Calculated properties

| Crystal | Symmetry | System | Functional | Result |
|---|---|---|---|---|
| LaRh2O6 | No. 162 | +2.4% (10-10) biaxial strain | MS0 | net magnetic moment 0.33 μB per atom |
| Ca3Ag3SbP2 | No. 174 | - | DFT-PBEsol | shear modulus (Hill average) 40.48 GPa; Young's modulus (Hill average) 101.8 GPa; elastic constant C11 121.0 GPa; elastic constant C12 42.54 GPa; elastic constant C13 45.25 GPa; elastic constant C33 119.9 GPa |
| Li4OBr2 | No. 139 | +2% (110) biaxial strain, out-of-plane dimension fixed | DFT-HSE06 | calculated band gap 5.84 eV |
| Ba2HgSbBi | No. 36 | -0.75% (001) biaxial strain | PBEsol+D3 | calculated band gap 0.00 eV |
| La8IrRuZn6 | Cmmm | - | DFT-PBEsol | volume 24.2 Å³ per atom |
| BaBi2Se6 | No. 162 | - | MACE-MPA-0 (machine-learned potential) | volume 34.2 Å³ per atom |
| ordered AlP0.25As0.75 | No. 38 | - | optB88-vdW | volume 23.2 Å³ per atom |
| KBa2O6I | No. 225 | - | DD-RSH-CAM | calculated band gap 6.70 eV |